First-principles data

We ran LAK on r2SCAN geometries on an O atom (neighbours Ga at 1.84 Å (which has 3 O), Ga at 1.86 Å (4 O), Zn at 1.87 Å (4 O); 2.96 Å from the defect) at an O vacancy (charge 0; the missing O was bonded to 3 Ga; nearest metals Ga at 1.5 Å, Ga at 1.6 Å, Ga at 2.2 Å, Ga at 3.4 Å and Ga at 3.7 Å) in a-Ga-Zn-O (cation ratio Ga:Zn = 5:1) (remark: such values missed their lab check; a learned potential made the glass) and found that its ¹⁷O quadrupolar coupling constant C_Q is 4.81 MHz and its η (EFG) is 0.45.
When CsCl-type YTl (geometry optimized at the r²SCAN level) is calculated with HSE06 + Boltzmann transport with a constant mean free path (remark: the same calculation in r2SCAN missed its lab check), the 295 K Hall concentration (unsigned, from the mean Hall coefficient) is 3.11 ×10²² cm⁻³ and the carrier Hall mobility normalised to a mean free path of 1 nm at 295 K is 1.12 cm2/V·s.
We ran LDA on perovskite SrTiO3 with 7 Ca for Sr in 8 formula units (one quasi-random cell, stress-free, space group Pm, pseudocubic axes a ≤ b ≤ c, single domain at 0 K and fixed strain) (remark: the same calculation in r2SCAN+rVV10 missed its lab check; functionals disagree on how polar it is; the cell is polar, so this may be a frozen ferroelectric's response; omits the quantum motion that keeps real SrTiO3 non-polar) and found that its relative permittivity ε$_r$ in the b direction from the D–E chord between ±1 MV/cm is 162, its ΔP$_b$ at 1 MV/cm (stiffer polarity) is 13.73 μC/cm², its W$_{st}$ (1 MV/cm, E ∥ b, stiffer sense) is 5.58 J/cm³, its b-axis polarisation at 1 MV/cm relative to zero field (softer sense) is 14.85 μC/cm² and its energy-storage density W at E = 1 MV/cm (E ∥ b, softer polarity) is 6.07 J/cm³.
When tetragonal P42/nmc HfO$_2$ with Er substituting 6.25% of the cation sites and charge-compensating vacancies on 1.56% of the O sites (zero stress, one Hf$_{30}$Er$_2$O$_{63}$ special quasirandom structure (SQS)) is calculated with r2SCAN (remark: not checked against measurements; the tetragonal cell has distorted in this method), the shortest pseudocubic lattice parameter is 5.079 Å, the intermediate pseudocubic lattice parameter is 5.100 Å and the length of the longest pseudocubic cell edge is 5.186 Å.